Calculated properties

HSE predicts that Cu on In's site with added H near the interface of amorphous HfO2 on amorphous In2O3 (3.2 Å into the amorphous In2O3 from interface 1) (remark: one site in one model; its depth differs with its charge; this method missed its lab check) has an isotropic HFCC (63Cu) of the atom with the largest spin population, charge state +2 of -403.7 MHz.